Calculated properties

Within r²SCAN with HSE06 band edges, the PtSi/Si (001) metal-semiconductor junction, with S segregated at the interface (remark: this method failed its lab check) is found to have an electron barrier of 0.46 eV and a hole barrier of 0.66 eV.
Within r2SCAN meta-GGA, the Ti5Si3/Si (111) metal-semiconductor junction, with W segregated at the interface is found to have an interface energy of 0.97 J/m².
the Ba (110)–C-terminated MoC (0001) interface was studied in r²SCAN+rVV10, where its work of separation equals 3.29 J/m², its work of adhesion (at most twice the metal's surface energy) equals 0.80 J/m², its contact angle equals 0 degrees and its spacing equals 2.01 Å.
Fm-3m LaSb(100) on Fm-3m ZrO2(111) was studied in r²SCAN+rVV10, where its shortest distance across equals 2.39 Å and its interface dipole equals -0.01 eV.
Within r2SCAN meta-GGA, the PtGa2/diamond (001) metal-semiconductor junction is found to have an interface energy of 4.52 J/m².
Pnma LaScO3(100) on Pm-3m NiAl(110) was studied in r²SCAN+rVV10 (remark: this method missed its lab check), where its static permittivity of the film's bulk crystal along the normal equals 28.2 and its electronic permittivity of the film's bulk crystal along the normal equals 4.65.
Within r²SCAN+rVV10 with HSE06 band edges, R-3m Ba3Nb2O8(0001) on R-3c CaCO3(0001) is found to have a valence offset (film less substrate) of -0.27 eV and a conduction offset (film less substrate) of -1.21 eV.
Within r²SCAN+rVV10, Fd-3m LiGa(100) on P63mc AlN(10-10) is found to have a shortest distance across of 1.91 Å and an interface dipole of -0.17 eV.
P6422 TaSi2(10-10) on Fd-3m Mg2GeO4(110) was studied in r²SCAN+rVV10 with HSE06 band edges (remark: this method failed a lab check: a barrier's change between two metals on one substrate), where its electron barrier equals 1.13 eV and its hole barrier equals 4.12 eV.
the HfSi/ZnTe (110) metal-semiconductor junction was studied in r2SCAN meta-GGA, where its interface energy equals 1.00 J/m².
Within r2SCAN meta-GGA, the TiNi3/6H-SiC (000-1) metal-semiconductor junction is found to have an interface energy of 1.31 J/m².
amorphous SiO2/largely crystalline HfO2 with an oxide layer of 75% Ti and 25% Li was studied in r2SCAN meta-GGA (remark: a learned potential made the glass), where its threshold shift equals -0.454 V, its added thickness equals 2.073 Å and its energy per cation from its crystalline oxide equals -0.044 eV.
Fm-3m CeO2(110) on Fm-3m AgCl(110) was studied in r²SCAN+rVV10, where its work of separation equals 1.17 J/m², its shortest distance across equals 2.26 Å and its interface dipole equals -3.12 eV.
Fm-3m GeTe(100) on Fm-3m K2Te(111) was studied in r²SCAN+rVV10 with HSE06 band edges, where its valence offset (film less substrate) equals 0.68 eV and its conduction offset (film less substrate) equals -1.82 eV.
Within r²SCAN+rVV10, P-3m1 HfSe2 (0001)/P3121 BaZnO2 (10-10) is found to have a work of separation of 0.37 J/m², a shortest distance across of 2.57 Å and an interface dipole of -0.23 eV.
Within r²SCAN+rVV10 with HSE06 band edges, an I4/mcm SrS2 (100)/P-3m1 Ge2Sb2Te5 (0001) junction is found to have a valence offset (film less substrate) of -0.28 eV and a conduction offset (film less substrate) of 1.77 eV.
P-3m1 Sb2Te (0001)/Pm-3m YbIn (110) was studied in r²SCAN+rVV10, where its work of separation equals 0.93 J/m², its shortest distance across equals 2.92 Å and its contact potential equals 0.56 eV.
the Nb3Au2/AlSb (001) metal-semiconductor junction was studied in r²SCAN with HSE06 band edges (remark: this method failed its lab check), where its electron barrier equals 1.02 eV and its hole barrier equals 0.55 eV.
a crystalline Ni3Al electrode on amorphous Al2O3, interfacial oxygen 4.5 nm⁻² was studied in r2SCAN meta-GGA (remark: a learned potential made the glass; this method failed its lab check), where its effective work function equals 5.226 eV.
an amorphous Ga0.6Si0.4O1.03N0.44/GaN gate stack was studied in r²SCAN with hybrid band edges (remark: a learned potential made the glass; this method failed a lab check: barrier for electrons), where its electron barrier equals 1.551 eV.
Within r2SCAN meta-GGA, the Ni4B3/BeTe (001) metal-semiconductor junction is found to have an interface energy of 1.46 J/m².
Within r2SCAN meta-GGA, a largely disordered SrTi electrode on amorphous ZrO2, interfacial oxygen 2 nm⁻² (remark: a learned potential made the glass; this method failed its lab check) is found to have an effective work function of 3.573 eV.
a Cr3Zr electrode on amorphous HfO2 was studied in r²SCAN with HSE06 band edges (remark: a learned potential made the glass; doubtful), where its hole barrier equals 4.189 eV.
Within r2SCAN meta-GGA, the ScPt/GaN (000-1) metal-semiconductor junction is found to have an interface energy of 0.68 J/m².